[r²SCAN] monoclinic Sr2Ca2Pd3 [C2/m]: stiffness coefficient c11 = 45.1 GPa, stiffness coefficient c12 = 37.9 GPa, stiffness coefficient c13 = 25.3 GPa, stiffness coefficient c22 = 76.1 GPa, stiffness coefficient c23 = 39.2 GPa, stiffness coefficient c33 = 43.6 GPa
[r2SCAN+rVV10] monoclinic C6H6N4S4 [C2/c]: stiffness coefficient c46 = -0.1 GPa